{"formula": "orthorhombic Fe3B(101) surface", "xc": "r2SCAN", "work function [eV]": 4.28}